At the HSE12s level, VGaF6 (R-3, rhombohedral) (under biaxial strain of +1.5% in the (0001) plane) shows a largest spin moment on one atom of 1.678 μB, an energy relative to the unstrained cell of 0.679 meV/atom and a mean in-plane stress, positive in tension of 0.573 GPa. At the r2SCAN0 level, LiFeSn2O6 (R3, rhombohedral) (remark: not the ground state) shows a largest spin moment on one atom of 4.315 μB. At the r2SCAN50 level, BiCrF6 (R-3, rhombohedral) shows a largest spin moment on one atom of 2.614 μB. At the N12 level, Eu2FeH6 (Fm-3m, cubic) (under biaxial strain of +0.5% in the (001) plane) shows a largest spin moment on one atom of 6.661 μB, an energy relative to the unstrained cell of 0.123 meV/atom and a mean in-plane stress, positive in tension of 0.689 GPa. At the SCAN+rVV10 level, AcCuF6 (C2/m, monoclinic) (under an applied pressure of 7.5 GPa) shows a largest spin moment on one atom of 1.211 μB. According to HSE06+D3(BJ), VSe2 (R3m, rhombohedral) (under an applied pressure of 3 GPa) has a largest spin moment on one atom of 1.129 μB. At the DD-PBE0 level, Cu2MnZrTe4 (Fmm2, orthorhombic) shows a largest spin moment on one atom of 4.291 μB. At the MS0 level, NiRhF6 (R-3) (-1.2% biaxial strain in the (0001) plane) shows a largest spin moment on one atom of 1.794 μB. According to HSE06 hybrid DFT, AgMn2GaTe4 (I-42m, tetragonal) (remark: not the ground state) has a largest spin moment on one atom of 4.658 μB. According to HSE12, Ba2V3O9 (P21, monoclinic) has a largest spin moment on one atom of 0.788 μB. At the HSE06 hybrid DFT level, CuCrSe2 (R3m, rhombohedral) (under an applied pressure of 5 GPa) shows a largest spin moment on one atom of 3.076 μB. At the OFR2 level, In2MnZnF6 (Fm-3m, cubic) (under biaxial strain of +1% in the (110) plane) shows a largest spin moment on one atom of 4.567 μB. According to HISS, VGeO4 (I-4) (-1% uniaxial strain along [001]) has a largest spin moment on one atom of 0.799 μB, an energy relative to the unstrained cell of 0.293 meV/atom and a uniaxial stress, positive in tension of -0.483 GPa. At the r2SCAN+D3(BJ)+SOC level, TiSTe (P-6m2, hexagonal) (cell parameters taken from MoSTe) (remark: doubtful) shows a largest spin moment on one atom of 0.440 μB. According to HSE06 hybrid DFT, Sr2MnSnO6 (I4/m, tetragonal) (under biaxial strain of +1.2% in the (001) plane) has a largest spin moment on one atom of 2.736 μB, an energy relative to the unstrained cell of 3.395 meV/atom and a mean in-plane stress, positive in tension of 3.736 GPa. At the TASK level, MnCr2SnO6 (R3) shows a largest spin moment on one atom of 4.582 μB.